Simulation summary

compound	symmetry	case	method	remark	result
CsCr2Se4	No. 10	-	r2SCAN+DMFT at 600 K with a fixed double counting	sensitive to the assumed scattering	paramagnetic PF (DMFT, 600 K) 2.7 μW/(cm K²)
bcc elemental iron	-	double counting: fixed, bands: r2scan, kelvin: 600	r2SCAN+DMFT at 600 K with a fixed double counting	-	paramagnetic PF (DMFT, 600 K) 0.0 μW/(cm K²)
DyRu2B	Pnma	-	r2SCAN+DMFT at 600 K with a fixed double counting	with mostly assumed scattering	paramagnetic PF (DMFT, 600 K) 0.0 μW/(cm K²); κel (DMFT, PM phase, T = 600 K) 12.5 W/(m K)
CaMn2Ge2	I4/mmm	-	r2SCAN+DMFT at 600 K with a fixed double counting	-	paramagnetic PF (DMFT, 600 K) 0.0 μW/(cm K²)
TiFeNi6	Fm-3m	double counting: fixed, bands: r2scan, kelvin: 600	r2SCAN+DMFT at 600 K with a fixed double counting	sensitive to the assumed scattering	paramagnetic PF (DMFT, 600 K) 6.3 μW/(cm K²)
Fe3Co5	No. 123	double counting: fixed, bands: r2scan, kelvin: 600	r2SCAN+DMFT at 600 K with a fixed double counting	-	paramagnetic PF (DMFT, 600 K) 0.0 μW/(cm K²)
FeRh3Al4	No. 123	-	r2SCAN+DMFT at 600 K with a fixed double counting	with mostly assumed scattering	paramagnetic PF (DMFT, 600 K) 12.6 μW/(cm K²)
LuFeC2	No. 38	-	r2SCAN+DMFT at 600 K with a fixed double counting	with mostly assumed scattering	paramagnetic PF (DMFT, 600 K) 0.0 μW/(cm K²); κel (DMFT, PM phase, T = 600 K) 14.5 W/(m K)